Calculated properties

## AlFeLa [No. 12]
DFT-r2SCAN results
ρλ along the worst axis: 63.5 ×10⁻¹⁶ Ω m²

## Ti₆Ba₂O₁₁N₂ [No. 8]
r²SCAN + SOC results
spin-orbit-induced spin splitting in the valence band: 10 meV
conduction band spin-splitting energy: 0.00 meV